Calculated properties

[r²SCAN] CsLuMo2O8 in P-3m1, No. 164: ρ_calc = 4.16 g/cc, decomposition energy (negative if stable) = 8 meV per atom, energy of cohesion = 5.87 eV/atom
[r²SCAN+rVV10] Li2CdBr4 in I-42m, No. 121: ρ_calc = 3.78 g/cc, decomposition energy (negative if stable) = 50 meV per atom, energy of cohesion = 2.89 eV/atom